At the PET-OMat-S (machine-learned potential) level, monoclinic MoW3C4 [Cm, No. 8] shows a shear modulus (Hill average) of 114.9 GPa, a Young's modulus (Hill average) of 286.6 GPa, a highest zone-centre vibration of the computed cell of 643.5 cm⁻¹, an energy of mixing from WC and MoC in the Cmcm structure of -5.070 meV/atom, a Poisson's ratio (Hill average) of 0.247 and a longitudinal speed of sound in a polycrystal of 5.229 km/s. At the GGA-PBEsol level, Y2TeSeF2 [C2/m] (+1% biaxial strain in the (010) plane) (remark: doubtful) shows a mean electronic relative permittivity of 7.073 and a long-wavelength refractive index (mean over directions) of 2.659.